Formula  Space group  System  Method  Result
MoCa2N3 (001) surface  P-1  11.8 Å thin film  DFT-PBEsol  electron affinity 3.10 eV
SnPt5P  P4/mmm  Ni_Pt (11-fold site), 1/20 substitution  DFT-PBEsol  substitution energy -0.02 eV
IrBa3O7  P4/mbm  -  DFT (LDA)  magnetic moment 0.05 μB per atom
VWS4  Pmma  -  r2SCAN+D3(BJ)  calculated band gap 0.00 eV